Formula, Space group, Functional, CIELAB lightness L*, CIELAB a*, b*, Chroma in the CIE L*a*b* colour space
Sb3Se2, R-3m, r²SCAN+rVV10, 82, -5, -2, 5